## Sr$_{2}$AlTaO$_{6}$ [P4/mmm, No. 123], biaxial ε$_{∥}$ = +1%, (001) plane
r2SCAN results
out-of-plane strain ε$_{⊥}$ for the (001) orientation: -0.685 %

## ZrMoCoSi$_{2}$ [I-4m2, No. 119], biaxial ε$_{∥}$ = +0.5%, (001) plane
PBEsol results
out-of-plane strain ε$_{⊥}$ for the (001) orientation: -0.572 %